Computed values

LAK on r2SCAN geometries gives an O atom (bonded to 2 In and 1 Ga at 1.87 to 2.20 Å) in non-crystalline InGaZnO₄ (defect-free, melt-quenched sample 8) (remark: such values missed their lab check; a learned potential made the glass) a nuclear quadrupole coupling constant C_Q of ¹⁷O of 3.76 MHz.